{"formula": "low-density a-InGaZnO4 (ρ = 5.24 g/cm³)", "case": "Ga atom (bonded to 4 O; 2.54 Å from the defect) at interstitial H (charge -1; as a hydroxyl; nearest metals Zn at 2.5 Å, Ga at 2.5 Å, In at 2.6 Å, In at 2.7 Å and Zn at 3.0 Å)", "xc": "HSE06 on r²SCAN geometries", "remark": "such values missed their lab check; a learned potential made the glass; metals trap two of the electrons, and in HSE06 such forms are almost never as stable as charge +1; includes a lasting rearrangement of the glass", "⁷¹Ga C_Q [MHz]": -23.0}